OFR2 gives orthorhombic HfZr$_2$Co (Cmc2$_1$) (remark: doubtful: it includes the strain energy of another functional's geometry) a ΔH$_{mix}$ relative to Zr$_3$Co (Cmcm) and Hf$_3$Co (Cmcm) of 0.564 meV/atom.